Simulation summary

| Compound | Symmetry | Case | Functional | Result |
|---|---|---|---|---|
| In3GaSbAs3 | R3m | - | MACE-MPA-0 (machine-learned potential) | formation energy -0.23 eV/atom |
| Ti-Ta-Cr compound TiTaCr$_{4}$ | F$\bar{4}$3m, cubic | under biaxial strain of -2% in the (110) plane | MACE-MPA-0 (machine-learned potential) | energy relative to the unstrained cell 9.610 meV/atom; mean in-plane stress, positive in tension -5.770 GPa |
| CoPdPt$_{2}$N (cobalt palladium platinum nitride) | P4/mmm, tetragonal | - | r2SCAN+SOC | magnetic moment 0.45 μB/atom |
| Sn$_{5}$Ge$_{4}$Pb$_{3}$ | P3m1, trigonal | - | sX-LDA | calculated band gap 0.00 eV |